Simulation summary

[r2SCAN+rVV10] otherwise clean InAs(111)B-2×2, reaction C2H5* → H* + C2H4(g) (β-hydride elimination; the group's β H atom goes to a surface As atom that is bonded to its site) at two atoms of one trimer (As-C2H5 and bare As), 1.92 nm² cell (remark: other bonds change too; the saddle covers only part of the step; the surface rearranged as it relaxed): d(H–As) at the TS (bond formed) = 1.72 Å, d(C–H) at the TS (bond cleaved) = 1.47 Å, R(As-C) in the transition-state geometry, shorter of the two bonds broken = 3.89 Å, transition-state interatomic distance of the As–C bond broken in the reaction, larger of two values = 4.11 Å, minimum possible magnitude of the imaginary frequency at the saddle point = 1142 cm-1